{"compound": "C12H14CdN4O7S", "space_group": "Cc", "method": "r²SCAN+rVV10 shifted to the HSE06 gap", "long-wavelength refractive index": 1.75, "high-frequency dielectric constant ε_∞": 3.05, "refractive index at 589 nm": 1.79, "long-wavelength birefringence": 0.175, "birefringence at a wavelength of 589 nm": 0.202, "Abbe no.": 24}